r²SCAN gives Sc3Ni3Ga [No. 63] a bulk modulus of 114 GPa.
r²SCAN+U predicts that Er2Cu(SO4)2(SeO3)2 [No. 2] has a bulk modulus of 47 GPa.
r²SCAN gives ZnAlBS4 [No. 82] a bulk modulus of 69 GPa.
r²SCAN+U predicts that La3VO6 [No. 36] has a bulk modulus of 120 GPa.
r²SCAN gives SrAgSF [No. 129] a bulk modulus of 65 GPa.
r²SCAN gives MnPt8 [No. 139] a bulk modulus of 251 GPa.
r²SCAN gives NaNi4P3 [No. 123] a bulk modulus of 144 GPa.
r²SCAN+rVV10 gives BaAg2GeTe4 [No. 23] a bulk modulus of 30 GPa.
r²SCAN predicts that C15 ZrZn2 [Fd-3m] has a bulk modulus of 113 GPa.
r²SCAN predicts that ZrTaN3 [Pnma] has a bulk modulus of 284 GPa.
r²SCAN predicts that ScNb2O6 [No. 136] has a bulk modulus of 213 GPa.
r²SCAN predicts that Li2Mn3O7 [No. 2] has a bulk modulus of 100 GPa.
r²SCAN+rVV10 predicts that SrS2 [I4/mcm] has a bulk modulus of 56 GPa.
r²SCAN gives Gd2Ni2Al [No. 71] a bulk modulus of 91 GPa.
r²SCAN+rVV10 gives Ca5Y3Se8 [R-3m] a bulk modulus of 65 GPa.
r²SCAN predicts that MnGa2 [P4/mmm] has a bulk modulus of 78 GPa.